Within r²SCAN+rVV10, CsKTl₂Br₄ (No. 10) is found to have an E_f of -1.44 eV atom⁻¹.
Rb₂Li₂HfS₄ (No. 12) was studied in r2SCAN, where its E_f equals -1.65 eV atom⁻¹.
La₂Fe₂O₇ (No. 227) was studied in r²SCAN+U, where its E_f equals -2.45 eV atom⁻¹.
Sr₂Pd₄GaGe₃ (No. 115) was studied in r2SCAN, where its E_f equals -0.73 eV atom⁻¹.